DFT results

PBEsol predicts that AlNaSe$_{2}$ (R3m) has a static permittivity of 13.5.
PET-OMat-S (machine-learned potential) gives CN$_{4}$Ta$_{3}$V$_{2}$ (P$\bar{6}$m2) a volume of 10.2 Å³ per atom.
SevenNet-l3i5 (machine-learned potential) predicts that Sc3Co2Ga (P4/mmm) has a lowest optical phonon at the zone centre (negative if imaginary) of 51.10 cm⁻¹.
SOGGA11 predicts that BeHSbSr (P3m1) (under uniaxial strain of +3% in the [0001] direction, other dimensions fixed) has an energy relative to the unstrained cell of 3.673 meV/atom and a uniaxial stress, positive in tension of 1.997 GPa.
PBEsol gives AgLaOSe (P4/nmm) (under uniaxial strain of +2% in the [001] direction, other dimensions fixed) an energy relative to the unstrained cell of 2.037 meV/atom and a uniaxial stress, positive in tension of 1.678 GPa.
HSE06 gives Si$_{2}$Sn (I$\bar{4}$m2) (same cell size and shape as GeSi$_{2}$) a theoretical smallest direct gap of 0.553 eV.
r2SCAN predicts that B2 CoFe (Pm$\bar{3}$m) ((110) in-plane biaxial strain of +2.4%) (remark: without LO-TO splitting) has a top optical phonon of 280 cm⁻¹.
rev-vdW-DF2 predicts that AuOSeY (Cmme) has a mean electron mass of 0.80 electron masses.